Task: estimate the r2SCAN+U result for SrLaCoO4 (space group Cmcm).
Answer: shortest Co–O bond length 1.90 Å, shortest La–O bond length 2.44 Å and shortest Sr–O bond length 2.46 Å

Task: estimate the HSE06 result for C6H4CuN6O2 (space group P21/m).
Answer: largest unsigned sphere-projected magnetic moment among copper sites 0.73 μB